{"formula": "Sr3Cr2O8", "sg": "C2", "case": "(100) surface, 8.6 Å film", "xc": "LDA", "EA [eV]": 3.73}
{"formula": "MgCd4S5", "sg": "I-4m2", "xc": "PET-OMat-S+D3(BJ) (machine-learned potential)", "remark": "without LO-TO splitting", "highest Γ-point phonon frequency [cm^-1]": 360}
{"formula": "NaBaIrH6", "sg": "F-43m", "case": "Cd replacing Ir (CdIr), 1 in every 4 substituted", "xc": "AM05", "total magnetization of the cell [μ_B]": 1, "maximum spin magnetic moment on a single atom [μ_B]": 0.093}
{"formula": "InSbGeTe4", "case": "Zn replacing In (ZnIn) in a sheet, 1 in every 4 substituted", "xc": "r2SCAN", "calculated max. energy gap near EF [eV]": 0.553, "calculated E_gap (HOMO-LUMO) [eV]": 0.000}
{"formula": "La3HfSb5", "sg": "P63/mcm", "xc": "mTASK", "electronic density of states near the Fermi level (within about 0.4 eV) [states/eV per atom]": 0.251}
{"formula": "Zr3RhN", "sg": "Cmcm", "case": "(110) facet, d_slab = 9.4 Å", "xc": "PBEsol", "electronic density of states near the Fermi level (within about 0.2 eV) [states/eV per atom]": 0.848}
{"formula": "Rb2CdZn2O4", "sg": "C2/m", "case": "(110) surface, 9.8 Å film", "xc": "MACE-MPA-0 (machine-learned potential)", "γ_surf [J/m²]": 0.40}
{"formula": "Mg3Y3IrZn2", "sg": "P-62m", "case": "(10-10) facet, d_slab = 6.2 Å", "xc": "r2SCAN", "γ_surf [J/m²]": 1.14}
{"formula": "Pd9AgZn2", "sg": "P4/mmm", "case": "neutral Pd vacancy (VPd) (site 2 of 4), 48-atom supercell", "xc": "r2SCAN", "electronic density of states near the Fermi level (within about 0.4 eV) [states/eV per atom]": 0.798}
{"formula": "SmSeO3Cl", "sg": "Pnma", "case": "(010) surface, 7.1 Å film", "xc": "HSE06", "maximum spin magnetic moment on a single atom [μ_B]": 4.880}
{"formula": "CsRbPdSe2", "sg": "Imm2", "case": "(100) surface, 15.3 Å film", "xc": "TASK", "calculated energy gap [eV]": 0.17}
{"formula": "NbCrN", "sg": "P4/nmm", "case": "Al replacing Cr (AlCr), 1 in every 8 substituted", "xc": "PBEsol", "ΔE_sub [eV]": 0.45}